DFT results

Within transition-state theory on optB88-vdW//r2SCAN+rVV10, the reaction Ru(tmm)(CO)3 → Ru(tmm)(CO)2* + CO (Ru(tmm)(CO)3 = tricarbonyl(trimethylenemethane)ruthenium) at a full inhibitor layer of 1,3-dimethylimidazol-2-ylidene (bound by IMe + H* → C5H9N2*; 0.7 per nm²) on amorphous SiO2 film surface with an areal OH density of 4.1/nm² (supercell area 1.45 nm², p_gas = 10 Pa) (remark: not checked against measurements; from a constrained structure, not a true saddle; one patch of a glass that a learned potential made; the slab has a lower form; with estimated vibrations) is found to have a common logarithm of the net per-site reaction rate in s⁻¹ at 150 °C, competition from other reactions ignored of -11.0, a common logarithm of the net per-site reaction rate in s⁻¹ at 250 °C, competition from other reactions ignored of -9.2 and a common logarithm of the net per-site reaction rate in s⁻¹ at 350 °C, competition from other reactions ignored of -8.0. The reaction C5H9O2* + H2 → tBuCOOH + H* at a full inhibitor layer of pivalic acid (bound by tBuCOOH + NH2* → C5H9O2* + NH3; 3.4 per nm²) on amorphous Si3N4 with 4.3 NH2 and 4.3 NH per nm² (1.16 nm² cell, gas at 10 Pa) was studied in transition-state theory on optB88-vdW//r2SCAN+rVV10 (remark: r2SCAN+rVV10 missed its lab check on layers' densities and losses; a higher saddle may lie on the way; its edge-sharing tetrahedra may be unusually reactive; one patch of a glass that a learned potential made; the loss may only thin the layer; the slab has a lower form), where its common logarithm of the net per-site reaction rate in s⁻¹ at 150 °C, competition from other reactions ignored equals -20.9, its common logarithm of the net per-site reaction rate in s⁻¹ at 250 °C, competition from other reactions ignored equals -16.5, its common logarithm of the net per-site reaction rate in s⁻¹ at 350 °C, competition from other reactions ignored equals -13.6 and its common logarithm of the net per-site reaction rate in s⁻¹ at 450 °C, competition from other reactions ignored equals -11.4.